{"formula": "triclinic Pr2SiO4(CN2)", "sg": "P-1", "case": "(100) slab, terminated by N over Pr, from the bulk band edges", "xc": "HSE", "remark": "4f levels left out", "ionization potential [eV]": 5.8}
{"formula": "double perovskite La2CoFeO6 (10-11) surface", "sg": "R-3", "case": "terminated by half a layer of Co over O, from the bulk band edges", "xc": "r2SCAN+U", "ionization potential [eV]": 4.6}
{"formula": "Li2CuW2O8", "sg": "P-1", "case": "(2-10) surface, ending in O (out of CuO4) over Li (out of LiO2), 2 O (out of LiO2), W, CuO3 (out of CuO4) and W, from the bulk band edges", "xc": "r²SCAN", "ionization potential [eV]": 7.2}
{"formula": "hexagonal BaGa(BO3)F2 (10-12) surface", "sg": "P6_3/m", "case": "terminated by F (out of OF) over O (out of OF) and F, from the bulk band edges", "xc": "r²SCAN", "ionization potential [eV]": 8.1}
{"formula": "monoclinic MgGa2V3O8 (001) surface", "sg": "C2/m", "case": "terminated by Mg over Ga, from the bulk band edges", "xc": "r²SCAN", "ionization potential [eV]": 3.6}
{"formula": "Hf7ZrO16", "sg": "I-4m2", "case": "(101) surface, ending in 2 O over 2 O and 4 Hf, from the bulk band edges", "xc": "r²SCAN", "ionization potential [eV]": 7.6}
{"formula": "tetragonal ordered In0.75Ga0.25Sb (101) surface", "sg": "I-42m", "case": "terminated by half a layer of In over Sb, from the bulk band edges", "xc": "r2SCAN+rVV10", "ionization potential [eV]": 4.5}
{"formula": "hexagonal ordered W0.5Mo0.5S2 (0001) surface", "sg": "P-6m2", "case": "terminated by S over W, from the bulk band edges", "xc": "HSE", "ionization potential [eV]": 5.6}
{"formula": "trigonal Sr3MnSn2O9 (10-10) surface", "sg": "P-3m1", "case": "terminated by half a layer of O over SrSnO, 2 O and SrSnO, from the bulk band edges", "xc": "r2SCAN+U", "ionization potential [eV]": 6.9}
{"formula": "cubic Tb3Cu3Sb4 (110) surface", "sg": "I-43d", "case": "terminated by half a layer of TbCu over Sb, from the bulk band edges", "xc": "HSE", "remark": "4f levels left out", "ionization potential [eV]": 3.9}
{"formula": "Gd3ONSe2", "sg": "C2/m", "case": "(100) surface, ending in Se over Gd, from the bulk band edges", "xc": "r²SCAN", "ionization potential [eV]": 6.6}
{"formula": "rhombohedral LuCuO2 (01-15) surface", "sg": "R-3m", "case": "terminated by half a layer of Cu over LuO2, from the bulk band edges", "xc": "r²SCAN", "ionization potential [eV]": 4.6}
{"formula": "rhombohedral NaErSe2 (10-14) surface", "sg": "R-3m", "case": "terminated by Se over NaEr, from the bulk band edges", "xc": "HSE", "remark": "4f levels left out", "ionization potential [eV]": 5.5}
{"formula": "rutile-type calcium chloride (101) surface", "case": "terminated by Cl over Ca, from the bulk band edges", "xc": "r2SCAN+rVV10", "ionization potential [eV]": 7.8}
{"formula": "monoclinic KMnHP3O10 (10-1) surface", "sg": "C2/c", "case": "terminated by O (out of PO) over P (out of PO) and 2 O, from the bulk band edges", "xc": "r2SCAN+U", "ionization potential [eV]": 7.7}
{"formula": "orthorhombic CaZnO2 (001) surface", "sg": "Pnma", "case": "terminated by O over Zn, from the bulk band edges", "xc": "r²SCAN", "ionization potential [eV]": 7.1}
{"formula": "monoclinic MnCrF4 (001) surface", "sg": "P2_1/c", "case": "terminated by F over F and MnCr, from the bulk band edges", "xc": "r2SCAN+U", "ionization potential [eV]": 4.9}
{"formula": "trigonal barium borophosphate (21-30) surface", "sg": "P3_121", "case": "terminated by O (out of BO2) over BaPO2 (out of Ba2BP2O2), O, half a layer of O, BaP, BO (out of BO2), O, 2 O (out of 3 O), O, BO2, BaBPO2 (out of Ba2BP2O2), O, half a layer of O and BaP, from the bulk band edges", "xc": "HSE", "ionization potential [eV]": 8.1}
{"formula": "tetragonal Pb9O4Br10 (100) surface", "sg": "P4/n", "case": "terminated by Br over Br and Pb, from the bulk band edges", "xc": "HSE", "ionization potential [eV]": 6.7}
{"formula": "MoO3", "sg": "Cmcm", "case": "(010) surface, ending in 2 O over Mo, from the bulk band edges", "xc": "HSE", "ionization potential [eV]": 9.0, "experiment": "MoO3 (Pnma): ionisation energy 9.5 eV"}
{"formula": "monoclinic Ag3HfF7 (010) surface", "sg": "Cm", "case": "terminated by AgF over F, from the bulk band edges", "xc": "r²SCAN", "ionization potential [eV]": 6.6}
{"formula": "tetragonal ammonium tetrafluoroaluminate (100) surface", "sg": "P4_2/mbc", "case": "terminated by F over H, from the bulk band edges", "xc": "r2SCAN+rVV10", "ionization potential [eV]": 9.3}
{"formula": "hexagonal Cs3B6H12Se4Br (10-10) surface", "sg": "P6_3mc", "case": "terminated by half a layer of H2Br2 over 2 H, from the bulk band edges", "xc": "r²SCAN", "ionization potential [eV]": 6.4}
{"formula": "orthorhombic La3BiO7 (011) surface", "sg": "Cmcm", "case": "terminated by 2 O over O and 2 O, from the bulk band edges", "xc": "HSE", "ionization potential [eV]": 6.7}
{"formula": "tetragonal lanthanum oxyfluoride (100) surface", "case": "terminated by LaOF over LaOF, from the bulk band edges", "xc": "HSE", "ionization potential [eV]": 5.7}
{"formula": "monoclinic Y5Nb2O12 (11-2) surface", "sg": "C2/m", "case": "terminated by O over NbO4, O and 2 Y, from the bulk band edges", "xc": "r²SCAN", "ionization potential [eV]": 3.7}
{"formula": "monoclinic ordered BeSnAs0.5P1.5 (11-1) surface", "sg": "C2", "case": "terminated by As over BeSn, from the bulk band edges", "xc": "r²SCAN", "ionization potential [eV]": 5.2}
{"formula": "orthorhombic ordered Mg0.25Zn0.75O (110) surface", "sg": "Pmn2_1", "case": "terminated by ZnO over ZnO, ZnO and MgO, from the bulk band edges", "xc": "HSE", "ionization potential [eV]": 7.3}
{"formula": "monoclinic BaSrCuO3 (100) surface", "sg": "C2/m", "case": "terminated by BaSrO2 over Cu2O2, from the bulk band edges", "xc": "HSE", "ionization potential [eV]": 3.4}
{"formula": "PdP2", "sg": "C2/c", "case": "(001) surface, ending in half a plane of Pd over P, from the bulk band edges", "xc": "HSE", "ionization potential [eV]": 5.5}
{"formula": "orthorhombic strontium magnesium fluoride (010) surface", "sg": "Cmcm", "case": "terminated by 2 F over Sr, from the bulk band edges", "xc": "HSE", "ionization potential [eV]": 10.3}
{"formula": "orthorhombic BaLaCuO3 (100) surface", "sg": "Cmcm", "case": "terminated by BaLaCuO3 over BaLaCuO3, from the bulk band edges", "xc": "HSE", "ionization potential [eV]": 4.3}